xenon (Xe) (#194) was studied in LAK, where its median energy of the optical transitions equals 10.58 eV.
lithium nitride (Li₃N) (#63) was studied in B1WC, where its median energy of the optical transitions equals 6.300 eV.